Simulation summary

We ran r²SCAN on Zn2Se3O8 [C2/c] and found that its EFG V_zz (Zn) is -2.02 ×10²¹ V/m², its zinc electric field gradient (EFG) asymmetry parameter is 0.82, its modulus of the zinc nuclear quadrupole coupling e²Qq/h is 5.97 MHz and its highest ν_NQR(Zn) is 1.63 MHz. When Sr2H2IBr [P4mm] is calculated with r2SCAN+rVV10, the EFG V_zz (H) is 0.064 ×10²¹ V/m², the hydrogen electric field gradient (EFG) asymmetry parameter is 0.18, the modulus of the hydrogen nuclear quadrupole coupling e²Qq/h is 0.0044 MHz, the highest ν_NQR(H) is 0.0035 MHz, the EFG V_zz (I) is 2.33 ×10²¹ V/m² and the iodine electric field gradient (EFG) asymmetry parameter is 0.00. We ran r²SCAN on PbCd(SeO4)2 [R-3] and found that its EFG V_zz (Pb) is -2.11 ×10²¹ V/m², its lead electric field gradient (EFG) asymmetry parameter is 0.00, its EFG V_zz (Cd) is -1.98 ×10²¹ V/m², its cadmium electric field gradient (EFG) asymmetry parameter is 0.00, its EFG V_zz (Se) is -1.28 ×10²¹ V/m² and its selenium electric field gradient (EFG) asymmetry parameter is 0.00. When V2Mo3Cr4 [P-3m1] is calculated with r²SCAN, the EFG V_zz (V) is 0.03 ×10²¹ V/m². When LiSc3I8 [R-3m] is calculated with r2SCAN+rVV10, the EFG V_zz (Li) is -0.01 ×10²¹ V/m², the EFG V_zz (Sc) is -0.82 ×10²¹ V/m², the scandium electric field gradient (EFG) asymmetry parameter is 0.35, the modulus of the scandium nuclear quadrupole coupling e²Qq/h is 4.36 MHz and the highest ν_NQR(Sc) is 0.923 MHz. When La2Ni2Zn15 [R-3m] is calculated with r²SCAN, the EFG V_zz (La) is -1.95 ×10²¹ V/m², the lanthanum electric field gradient (EFG) asymmetry parameter is 0.00, the modulus of the lanthanum nuclear quadrupole coupling e²Qq/h is 9.71 MHz, the highest ν_NQR(La) is 2.08 MHz, the EFG V_zz (Ni) is -1.58 ×10²¹ V/m² and the nickel electric field gradient (EFG) asymmetry parameter is 0.00. We ran r²SCAN on CaLaC4 [C2/m] and found that its EFG V_zz (Ca) is -4.96 ×10²¹ V/m², its calcium electric field gradient (EFG) asymmetry parameter is 0.05, its modulus of the calcium nuclear quadrupole coupling e²Qq/h is 4.89 MHz, its highest ν_NQR(Ca) is 1.05 MHz, its EFG V_zz (La) is -13.1 ×10²¹ V/m² and its lanthanum electric field gradient (EFG) asymmetry parameter is 0.01. We ran r²SCAN on Ti5Nb2Au [I4/mmm] and found that its EFG V_zz (Nb) is 10.6 ×10²¹ V/m², its niobium electric field gradient (EFG) asymmetry parameter is 0.03, its modulus of the niobium nuclear quadrupole coupling e²Qq/h is 81.9 MHz and its highest ν_NQR(Nb) is 13.6 MHz. When DyCoSi [Pnma] is calculated with r²SCAN, the EFG V_zz (Co) is 4.76 ×10²¹ V/m², the cobalt electric field gradient (EFG) asymmetry parameter is 0.98, the modulus of the cobalt nuclear quadrupole coupling e²Qq/h is 48.3 MHz, the highest ν_NQR(Co) is 9.30 MHz, the EFG V_zz (Si) is 1.63 ×10²¹ V/m² and the silicon electric field gradient (EFG) asymmetry parameter is 0.12. We ran r2SCAN+rVV10 on C15H13ClNO2PSe [P-1] and found that its EFG V_zz (Se) is 43.3 ×10²¹ V/m², its selenium electric field gradient (EFG) asymmetry parameter is 0.20, its EFG V_zz (Cl) is 35.3 ×10²¹ V/m², its chlorine electric field gradient (EFG) asymmetry parameter is 0.02, its modulus of the chlorine nuclear quadrupole coupling e²Qq/h is 69.7 MHz and its highest ν_NQR(Cl) is 34.9 MHz. When Ac2Al2Ge [Cmcm] is calculated with r²SCAN, the EFG V_zz (Ge) is -4.08 ×10²¹ V/m², the germanium electric field gradient (EFG) asymmetry parameter is 0.35, the modulus of the germanium nuclear quadrupole coupling e²Qq/h is 19.3 MHz and the highest ν_NQR(Ge) is 3.19 MHz. When TaRuIrGa [I-4m2] is calculated with r²SCAN, the EFG V_zz (Ta) is -4.15 ×10²¹ V/m², the tantalum electric field gradient (EFG) asymmetry parameter is 0.00, the modulus of the tantalum nuclear quadrupole coupling e²Qq/h is 318 MHz, the highest ν_NQR(Ta) is 68.1 MHz, the EFG V_zz (Ru) is 4.03 ×10²¹ V/m² and the ruthenium electric field gradient (EFG) asymmetry parameter is 0.00. When Na6(AsF6)F6 [P-1] is calculated with r²SCAN, the EFG V_zz (As) is -1.24 ×10²¹ V/m², the arsenic electric field gradient (EFG) asymmetry parameter is 0.58, the modulus of the arsenic nuclear quadrupole coupling e²Qq/h is 9.35 MHz and the highest ν_NQR(As) is 4.93 MHz. We ran r²SCAN on Cs2ThU3O12 [R-3m] and found that its EFG V_zz (Cs) is -0.23 ×10²¹ V/m², its cesium electric field gradient (EFG) asymmetry parameter is 0.00, its modulus of the cesium nuclear quadrupole coupling e²Qq/h is 0.019 MHz, its highest ν_NQR(Cs) is 0.004 MHz, its EFG V_zz (Th) is 12.2 ×10²¹ V/m² and its thorium electric field gradient (EFG) asymmetry parameter is 0.00. We ran r2SCAN+U on Na2CrF4 [P2_1/c] and found that its EFG V_zz (Na) is -0.70 ×10²¹ V/m², its sodium electric field gradient (EFG) asymmetry parameter is 0.48, its modulus of the sodium nuclear quadrupole coupling e²Qq/h is 1.76 MHz, its highest ν_NQR(Na) is 0.913 MHz, its EFG V_zz (Cr) is -3.29 ×10²¹ V/m² and its chromium electric field gradient (EFG) asymmetry parameter is 0.34. When Zr5Ga2Bi2 [Cmce] is calculated with r²SCAN, the EFG V_zz (Ga) is 3.75 ×10²¹ V/m², the gallium electric field gradient (EFG) asymmetry parameter is 0.19, the modulus of the gallium nuclear quadrupole coupling e²Qq/h is 15.5 MHz, the highest ν_NQR(Ga) is 7.80 MHz, the EFG V_zz (Bi) is 17.1 ×10²¹ V/m² and the bismuth electric field gradient (EFG) asymmetry parameter is 0.51.